First-principles data

crystal & symmetry & system & theory & result \\
\hline
Tl2AlF5 & Cmcm & Cd substituting for Tl, 1 in 8 & r2SCAN & total magnetic moment per cell 1 μ_B; largest on-site spin moment 0.248 μ_B \\
HfTiMoCu & P4mm & neutral Mo-on-Hf antisite, 32-atom cell & HSE06 & density of states within about 0.4 eV of the Fermi energy 0.707 states/eV per atom \\
tetragonal Cs₂PdI₂Cl₄ (100) & I4/mmm & 12.1 Å thick layer & PBEsol & surface energy σ 0.14 J m⁻² \\
hexagonal La₁₂PdAuIn₄ & P6̄2m & - & MACE-MPA-0 (machine-learned potential) & E_f -0.43 eV atom⁻¹ \\